Calculated properties

gas-phase ligand exchange between NiCl₂ and In(CH₃)₃ to form Ni(CH₃)Cl and In(CH₃)₂Cl; collision-limit rate theory on CCSD(T)//ωB97X-D3(BJ) (remark: not checked against measurements; no saddle was found, and the real rate may be far lower; the pair may be trapped as a complex); upper bound on log10(k∞/cm³ molecule⁻¹ s⁻¹) at 100 °C: -9.6; upper bound on log10(k∞/cm³ molecule⁻¹ s⁻¹) at 200 °C: -9.6; upper bound on log10(k∞/cm³ molecule⁻¹ s⁻¹) at 300 °C: -9.5; upper bound on log10(k∞/cm³ molecule⁻¹ s⁻¹) at 400 °C: -9.5
the gas-phase protolysis W(CH3O)3Cl2 + CH3OH → W(CH3O)4Cl + HCl; collision-limit rate theory on ωB97M-V//ωB97X-D3(BJ) (remark: this method missed its lab check on rates; no saddle was found, and the real rate may be far lower; a second search found a slower path, over a saddle; strong spin-orbit coupling is left out); upper bound on log10(k∞/cm³ molecule⁻¹ s⁻¹) at 100 °C: -12.6; upper bound on log10(k∞/cm³ molecule⁻¹ s⁻¹) at 200 °C: -12.1; upper bound on log10(k∞/cm³ molecule⁻¹ s⁻¹) at 300 °C: -11.8; upper bound on log10(k∞/cm³ molecule⁻¹ s⁻¹) at 400 °C: -11.6